Simulation summary

Formula & Symmetry & Case & Theory & Remark & Result \\
\hline
cobalt & P6₃/mmc & (0001)[1-100] shear at a constant hydrostatic pressure of 4 GPa, other stress components relaxed, stress and strain relative to the hydrostatic state & GGA-PBEsol & - & strain normal to the shear plane at 1.4% shear strain 0.0 %; strain normal to the shear plane at 3.5% shear strain 0.1 %; strain normal to the shear plane at 7% shear strain 0.3 %; strain normal to the shear plane at 8.8% shear strain 0.5 %; strain normal to the shear plane at 9.5% shear strain 0.5 %; strain normal to the shear plane at 10.5% shear strain 0.6 % \\
Al3 Ir1 & P6₃/mmc & Na₃As-type crystal, [2-1-10] shear loading on (01-10), cell otherwise free to relax & r²SCAN & - & strain normal to the shear plane at 1.4% shear strain 0.0 %; strain normal to the shear plane at 3.5% shear strain 0.1 %; strain normal to the shear plane at 7% shear strain 0.1 %; strain normal to the shear plane at 10.5% shear strain -0.3 %; strain normal to the shear plane at 14% shear strain -0.5 %; strain normal to the shear plane at 17.5% shear strain -0.6 % \\
tungsten carbide & P-6m2 & WC-type crystal, [-1-123] shear loading on (11-22), cell otherwise free to relax & r²SCAN & - & strain normal to the shear plane at 21% shear strain 1.9 %; strain normal to the shear plane at 24.5% shear strain 3.2 %; strain normal to the shear plane at 28% shear strain 4.8 %; strain normal to the shear plane at 31.5% shear strain 6.8 % \\
IrSi & Pnma & MnP-type structure, axes b < a < c, in shear on (001) along [010], other stresses relaxed & r²SCAN & - & strain normal to the shear plane at 14% shear strain 4.2 %; strain normal to the shear plane at 17.5% shear strain 6.1 % \\
hafnium disulfide & P-3m1 & 1T, (0001)[1-100] shear, other stresses relaxed & r2SCAN+rVV10 & the indices depend on the axes' setting, which may be turned 180° about c from the usual one & strain normal to the shear plane at 10.5% shear strain 1.4 %; strain normal to the shear plane at 14% shear strain 2.0 % \\
TiAl & P4/mmm & L10 structure, in biaxial tension in (100), equal strains in the plane, free along its normal & r²SCAN & run without spin, though a magnetic state lies lower at the highest stress & through-thickness strain at 0.8% equibiaxial strain -0.8 %; through-thickness strain at 2% equibiaxial strain -2.1 %; through-thickness strain at 4% equibiaxial strain -4.4 %; through-thickness strain at 6% equibiaxial strain -6.6 %; through-thickness strain at 8% equibiaxial strain -9.0 %; through-thickness strain at 9% equibiaxial strain -10.3 % \\
cadmium telluride & F-43m & isotropic in-plane tensile strain, (100) orientation, out-of-plane lattice spacing optimized & r²SCAN & - & through-thickness strain at 0.8% equibiaxial strain -1.1 %; through-thickness strain at 2% equibiaxial strain -2.7 %; through-thickness strain at 4% equibiaxial strain -5.6 %; through-thickness strain at 6% equibiaxial strain -8.6 %; through-thickness strain at 8% equibiaxial strain -11.8 %; through-thickness strain at 10% equibiaxial strain -15.1 % \\
silicon carbide & F-43m & isotropic in-plane tensile strain, (100) orientation, out-of-plane lattice spacing optimized & r²SCAN & - & through-thickness strain at 0.8% equibiaxial strain -0.5 %; through-thickness strain at 2% equibiaxial strain -1.3 %; through-thickness strain at 4% equibiaxial strain -2.7 %; through-thickness strain at 6% equibiaxial strain -4.1 %; through-thickness strain at 8% equibiaxial strain -5.6 %; through-thickness strain at 10% equibiaxial strain -7.1 % \\
aluminum arsenide & F-43m & pure shear stress on the (001) plane in the [100] direction & r²SCAN & - & strain normal to the shear plane at 21% shear strain 3.8 %; strain normal to the shear plane at 24.5% shear strain 4.7 %; strain normal to the shear plane at 28% shear strain 5.3 %; strain normal to the shear plane at 31.5% shear strain 5.9 %; strain normal to the shear plane at 35% shear strain 6.2 %; strain normal to the shear plane at 38.5% shear strain 11.1 % \\
BAs & F-43m & in biaxial tension in (111), equal strains in the plane, free along its normal & r²SCAN & - & through-thickness strain at 24% equibiaxial strain -3.6 % \\
titanium disilicide & Cmcm & C49 phase (a < c < b setting), shear on the (010) plane in the [001] direction, remaining stress components relaxed to zero & r²SCAN & - & strain normal to the shear plane at 1.4% shear strain 0.0 %; strain normal to the shear plane at 3.5% shear strain 0.1 %; strain normal to the shear plane at 7% shear strain 0.5 %; strain normal to the shear plane at 10.5% shear strain 1.1 %; strain normal to the shear plane at 14% shear strain 2.0 %; strain normal to the shear plane at 17.5% shear strain 2.9 % \\
indium arsenide & F-43m & pure shear stress on the (110) plane in the [001] direction & r²SCAN & - & strain normal to the shear plane at 1.4% shear strain 0.0 %; strain normal to the shear plane at 3.5% shear strain 0.0 %; strain normal to the shear plane at 7% shear strain 0.0 %; strain normal to the shear plane at 10.5% shear strain 0.1 %; strain normal to the shear plane at 14% shear strain 0.2 %; strain normal to the shear plane at 17.5% shear strain 0.4 % \\
platinum dialuminide & Fm-3m & C1 (fluorite) structure, balanced biaxial tensile strain in (100), out-of-plane lattice spacing relaxed & r²SCAN & past the first instability in r2SCAN & through-thickness strain at 12% equibiaxial strain -9.5 %; through-thickness strain at 14% equibiaxial strain -10.5 %; through-thickness strain at 16% equibiaxial strain -11.4 %; through-thickness strain at 18% equibiaxial strain -12.2 %; through-thickness strain at 20% equibiaxial strain -12.7 %; through-thickness strain at 22% equibiaxial strain -13.3 % \\
scandium nitride & Fm-3m & pure shear stress on the (111) plane in the [11-2] direction & r²SCAN & past the first instability in r2SCAN & strain normal to the shear plane at 31.5% shear strain 7.1 %; strain normal to the shear plane at 35% shear strain 8.5 %; strain normal to the shear plane at 38.5% shear strain 9.9 %; strain normal to the shear plane at 42% shear strain 11.4 %; strain normal to the shear plane at 45.5% shear strain 12.9 %; strain normal to the shear plane at 49% shear strain 14.5 % \\
beryllium & P6₃/mmc & pure shear stress on the (0001) plane in the [1-100] direction & r²SCAN & - & strain normal to the shear plane at 14.9% shear strain 1.6 %; strain normal to the shear plane at 15.8% shear strain 1.7 %; strain normal to the shear plane at 17.5% shear strain 1.9 % \\